Simulation summary

Crystal & Case & Method & Remark & Result \\
\hline
O vacancy near the amorphous HfO₂/amorphous In₃GaZn₂O₈ interface & a-In₃GaZn₂O₈ side, 6.6 Å from interface 2, local coordination 1 Ga + 1 In + 1 Zn & HSE06 & one site in one model; a metastable level; the glass itself may hold the carrier; the defect moves or rebonds away from this site; a nearby site is lower; a lower state of another sort isn't counted; not converged with the cell's size; a lower structure may be missing; this method missed its lab check & Et − Ev (+2/+1), a-In₃GaZn₂O₈ 2.09 eV; separation between the amorphous In₃GaZn₂O₈ conduction-band edge and the +2/+1 trap level, EC − Et 0.17 eV; Et − Ev (+2/+1), a-HfO₂ 2.32 eV; separation between the amorphous HfO₂ conduction-band edge and the +2/+1 trap level, EC − Et 3.23 eV \\
an O vacancy with added N near the interface of amorphous Al2O3 on amorphous In3GaZn2O8 & 6.7 Å into the amorphous In3GaZn2O8 from interface 2 & HISS & one site in one model; a metastable level in HSE06; includes a wider rearrangement of the stack; the same calculation in HSE06 missed its lab check & Et − Ev (+3/+2), a-In₃GaZn₂O₈ 1.88 eV \\